DFT results

r2SCAN+rVV10 run on monoclinic P21/c ZrO2 co-doped with Ca (6.25%) and Ta (12.5%) on the cation sublattice, stress-free, one quasi-random Zr26Ta4Ca2O64 cell finished: average Born effective charge of Ta = 6.20 e, average Born effective charge of Zr = 5.32 e, average Born effective charge of Ca = 2.56 e, average Born effective charge of O = -2.63 e